Q: What does PBEsol+D3 give for RbHgSbSe₃ (0 0 1) (space group P2₁/c) (8.4 Å slab)?
A: The E_vac − E_VBM is 4.3 eV.

Q: What does r²SCAN+D3(BJ)-ATM give for CuBiO₃ (0 0 1) (space group P2₁/c) (4.2 Å slab)?
A: The E_vac − E_VBM is 5.5 eV.

Task: estimate the LDA result for MgCdSe₂ (0 1 0) (space group Cm) (10.6 Å slab).
Answer: E_vac − E_VBM 6.1 eV

Task: estimate the GGA-PBEsol result for CaBiO₂I (1 1 0) (space group Cmcm) (10.5 Å slab).
Answer: E_vac − E_VBM 5.2 eV

Task: estimate the HISS result for the (010) surface of NbVO5 (space group P21/m) (3.7 Å film).
Answer: E_vac − E_VBM 8.8 eV

Q: What does r²SCAN give for the (010) surface of Ag2HgSnS3Te (space group Cm) (16.3 Å film)?
A: The E_vac − E_VBM is 6.1 eV.

Task: estimate the HSE06 result for the (100) surface of CuTa2O6 (space group Imm2) (11.3 Å film).
Answer: E_vac − E_VBM 7.9 eV

Q: What does GGA-PBEsol give for the (11-20) surface of InAl3N2As2 (space group P3m1) (5.5 Å film)?
A: The E_vac − E_VBM is 5.1 eV.